Simulation summary

formula; space group; theory; volumetric cohesive energy from auxiliary-field quantum Monte Carlo [eV/Å³]
galena (lead(II) sulfide); -; derived from r2SCAN and from AFQMC on cohesion (with the RPA's size correction); 0.1417
4H-silicon carbide; -; derived from r2SCAN and from AFQMC on cohesion (with the RPA's size correction); 0.6266
Al5As3S3; Pmm2; derived from r2SCAN and from AFQMC on cohesion (with the RPA's size correction); 0.1822
Al2YN3; Cmc2_1; derived from r2SCAN and from AFQMC on cohesion (with the RPA's size correction); 0.4809
NbBO4; I4_1/amd; derived from r2SCAN and from AFQMC on cohesion (with the RPA's size correction); 0.7677